Computed values

Crystal	Case	Functional	Remark	Hf 4f7/2 CLS relative to the substrate component [eV]	Hf 4f7/2 XPS shift due to initial-state effects, measured from the substrate's own peak [eV]	Hf 4f7/2 XPS shift due to final-state effects, measured from the substrate's own peak [eV]
HfO2(-111) (monoclinic, hydroxylated, 2.3 terminal OH + 2.3 bridging OH + 2.3 H2O per nm²)	surface Hf atom (bonded to 6 O, and to N of the adsorbate; 1.9 Å below the adsorbate-free surface's top heavy atom) beside intact adsorbed pyridine, 0.76 nm⁻² coverage	r²SCAN ΔSCF on r²SCAN+rVV10 geometries	its lab check passed, but had no case like this; less sure for a transition metal in a compound	0.22	0.15	0.07